Compound & System & Theory & Result \\
\hline
the gas-phase reaction MoO2(acac)2 + Si(NH2)3 → MoO(acac)2 + Si(O)(NH2)3 & second reactant: a molecular model of a K centre, which is a threefold Si with an unpaired electron; surface modeled: silicon nitride; acac: acetylacetonate & ωB97X-D3(BJ) & Hirshfeld charge on the Mo in the first product 0.67 e; Si-O distance (new bond in the second product) 1.67 Å; Si-O Mayer bond order (new bond in the second product) 1.16; Hirshfeld charge on the Si in the second product 0.47 e \\
gas-phase reaction MoOF4 + Si(OSiH3)3 → MoF4 + Si(O)(OSiH3)3 & second reactant: a molecular model of an E′ centre, which is a threefold Si with an unpaired electron; surface modeled: silica & ωB97X-D3(BJ) & Hirshfeld charge on the Mo in the first product 1.01 e; Si-O distance (new bond in the second product) 1.67 Å; Si-O Mayer bond order (new bond in the second product) 1.19; Hirshfeld charge on the Si at the reaction site in the second product 0.61 e \\